Calculated properties

180° domain wall on (010) in polar orthorhombic (Pca21) HfO$_2$, with the tetragonal pattern reversed and the polar layers in register, which is locally Pbca, strained across the polar axis by -3% along a and 0% along b | DFT-r2SCAN (remark: not checked against measurements; a lower form on the path isn't counted) | σ$_{DW}$: -52.4 mJ/m² | activation energy for concerted one-step motion of the full wall with oxygen crossing the cation plane: 254.8 mJ/m²
180° domain wall on (100) in polar orthorhombic (Pca21) ZrO$_2$, with the tetragonal pattern reversed and the polar layers in register, at -2% biaxial strain across the polar axis | DFT-PBEsol (remark: not checked against measurements) | σ$_{DW}$: 144.5 mJ/m² | activation energy for concerted one-step motion of the full wall with oxygen crossing the cation plane: 42.6 mJ/m² | polarisation change across the domain wall, with oxygen crossing the cation plane: 129.4 μC cm⁻²
the 180° domain wall on (10-10) in wurtzite ZnO, the zigzag inversion boundary IDB*, at +5% biaxial strain across the polar axis | r2SCAN+rVV10 (remark: not checked against measurements) | σ$_{DW}$: 113.7 mJ/m² | areal energy barrier for rigid domain-wall motion by one step: 84.3 mJ/m² | field needed to eliminate the energy barrier to moving the whole wall at 0 K: 7.3 MV/cm | polarization change across the domain wall: 122.4 μC cm⁻²
the 180° domain wall on (110) in polar orthorhombic (Pca21) Hf0.5Zr0.5O2, with the tetragonal pattern kept and the polar layers in register, cations ordered in planes that alternate along b | HSE06 on r2SCAN+rVV10 geometries (remark: not checked against measurements) | σ$_{DW}$: 301.9 mJ/m² | barrier to translate the whole wall by one step with each O remaining in its original cation tetrahedron: 52.6 mJ/m²